DFT results

With PBE, we obtain for fluorite CeO2 (spin-unpolarized) a calculated bandgap of 1.9 eV. Measurements on CeO2 (Fm-3m) find a band gap of 3.2 eV (bulk).